| Formula | System | Method | Remark | Portion of the band attributable to the stated motion [%] |
|---|---|---|---|---|
| α-cristobalite SiO2(101) surface with 4.9 single silanol groups per nm² | band of the bend of CH bonded to two C and Ru (mixed with the C-C stretch of CH bonded to two C and Ru; the 4th highest in wavenumber of 5 such; one mode per cell) at the reacting site before the step O-Ru(C5H5)* + H2O → O-Ru(OH)* + CpH (earlier: RuCp2 binds at O-H and loses Cp as CpH), 1.6 nm² surface cell | r²SCAN+rVV10 | - | 45 |
| clean Mo(110) surface | band of the bend of CH bonded to two C and three Mo (mixed with the bend of CH bonded to two C and two Mo; bend of CH bonded to two C, Mo and Pt; the highest in wavenumber of 4 such; 4 modes per cell) at the reacting site after the step Pt(MeCp)Me3 → Pt(MeCp)Me2* + Me*, 1.1 nm² surface cell | r²SCAN+rVV10 | other bonds also changed, which the equation doesn't show; the product may have lower forms | 35 |
| clean Co(0001) surface | band of the skeletal bend at C bonded to two C, Co and N (mixed with the Co-C stretch of C bonded to two C, Co and N; the highest in wavenumber of 3 such; one mode per cell) at the reacting site after the step aniline → NHPh* + H* (aniline dissociates at a bond to H), 0.8 nm² surface cell | r²SCAN+rVV10 | the product may have lower forms | 48 |
| hydroxylated monoclinic HfO2(-111) with terminal and bridging OH densities of 2.3 and 2.3 nm⁻² respectively | band of the wag of CH2 bonded to two C (mixed with the bend of CH bonded to two C and Ru; C-C stretch of CH bonded to two C and Ru; one mode per cell) at the reacting site after the step O-H* + Ru(EtCp)(dmpd) → O-Ru(EtCp)* + Hdmpd (dmpd = 2,4-dimethylpentadienyl), 1.3 nm² surface cell | r²SCAN+rVV10 | the product may have lower forms | 31 |
| clean Al(111) surface | band of the twist of CH2 bonded to C and Ru (mixed with the rock of CH2 bonded to C and Ru; the higher in wavenumber of 2 such; one mode per cell) at the reacting site after the step Ru(dmbd)(CO)3 → Ru(dmbd)(CO)2* + CO* (dmbd = 2,3-dimethylbutadiene), 1.1 nm² surface cell | r²SCAN+rVV10 | the product may have lower forms | 62 |
| Si(100)-(2×1) with the dangling bond of each dimer atom saturated by H | band of the Ir-Si stretch of Si bonded to Ir and three Si (mixed with the motion of the slab's own bonds; one mode per cell) at the reacting site after the step Si-H* + Ir(acac)3 → Si-Ir(acac)2* + Hacac, 1.2 nm² surface cell | r²SCAN+rVV10 | the product may have lower forms; less sure, as it couples to atoms that were held | 60 |
| β-Si3N4(0001) surface terminated with 6.0 NH2 and 6.0 NH per nm² | band of the twist of NH2 bonded to Hf and Si (mixed with the wag of NH2 bonded to Hf and Si; the higher in wavenumber of 2 such; one mode per cell) at the reacting site after the step N-HfCl(NH2)2* + NH3 → N-Hf(NH2)3* + HCl (earlier: HfCl4 binds at N-H and loses Cl as HCl, then NH3 replaces the grafted group's Cl with NH2, releasing HCl (twice)), 1.5 nm² surface cell | r²SCAN+rVV10 | the product may have lower forms | 48 |
| W(110)-(2×1)-O surface, 0.5 ML O in threefold hollows | band of the umbrella of CH3 bonded to N (mixed with the antisymmetric deformation of CH3 bonded to N; 2 modes per cell) at the reacting site after the step SiMe3(NMe2) → SiMe3* + NMe2*, 1.1 nm² surface cell | r²SCAN+rVV10 | the product may have lower forms | 60 |
| clean Ir(111) surface | band of the bend of CH bonded to two C and Ir (mixed with the C-C stretch of CH bonded to two C and Ir; skeletal bend at CH bonded to two C and Ir; the 5th highest in wavenumber of 6 such; one mode per cell) at the reacting site after the step Pt(MeCp)Me3 → Pt(MeCp)Me2* + Me*, 1.0 nm² surface cell | r²SCAN+rVV10 | other bonds also changed, which the equation doesn't show; the product may have lower forms | 42 |
| amorphous InGaZnO4 with 6.9 OH per nm² | band of the rock of CH3 bonded to C (mixed with the C-C stretch of CH3 bonded to C; the 3rd highest in wavenumber of 4 such; 2 modes per cell) at the reacting site before the step O-AlMe(OiPr)* + H2O → O-Al(OH)(OiPr)* + CH4 (earlier: AlMe2(OiPr) monomer binds at O-H and loses Me as CH4), 1.2 nm² cell | r²SCAN+rVV10 | one small patch, and a learned potential made the glass | 71 |